DFT results

formula, space group, case, method, remark, VBM depth below vacuum [eV]
Rb2Mo3O9(SeO3), "P6_3, #173", "(0001) facet, Se-terminated, with RbO3 beneath, from the bulk band edges", HSE06 hybrid DFT, -, 6.71
TlNdTe2(10-14), "R-3m, #166", "Te-terminated, with TlNd beneath, from the bulk band edges", r2SCAN+rVV10, 4f levels left out, 4.13
C2H8Cl2CuN4(11-1), "C2/c, #15", "terminated by 3 N, with H2N beneath, from the bulk band edges", HSE06 hybrid DFT, -, 7.29
CaAs2O6(10-11), "P-31m, #162", "O-terminated, with O and As beneath, from the bulk band edges", r2SCAN meta-GGA, -, 8.26
Cu2Al2SeS3(110), "C2, #5", "Cu-terminated, with S beneath, from the bulk band edges", r2SCAN meta-GGA, -, 5.39
ZnFe2(AsO4)2(OH)2, P21/c, "(010) surface, ending in OH (out of FeAsO3H) over O, FeAsO2 (out of FeAsO3H), O, Zn, O and FeAsO3H, from the bulk band edges", r2SCAN+U, -, 10.11
C20H26MnN4O12S2, P-1, "(1-10) surface, ending in H2O (out of CH2O) over 2 O (out of HO2), 2 H, H, 2 H (out of CH2), H (out of H2N), C3O (out of C4O), CS, MnC2H3N2O4 (out of MnC2H4N2O4) and CS, from the bulk band edges", HSE06 hybrid DFT, -, 6.22
LaAgTiO4(001), "P4/nmm, #129", "Ag-terminated, with O beneath, from the bulk band edges", HSE06 hybrid DFT, -, 6.40
Ba2SnTe2Se2(10-1), "P2_1/m, #11", "Ba-terminated, with Te beneath, from the bulk band edges", HSE06 hybrid DFT, -, 4.45
Ge7Si25, P1, "(010) surface, ending in Ge2Si6 over GeSi7, from the bulk band edges", r2SCAN meta-GGA, -, 4.82
MgAl2Te4, I-4, "(001) surface, ending in half a plane of Al over 2 Te, from the bulk band edges", r2SCAN+rVV10, -, 6.66
Mg5CdO6, C2/m, "(111) surface, ending in Mg2O over O, from the bulk band edges", r2SCAN meta-GGA, -, 4.99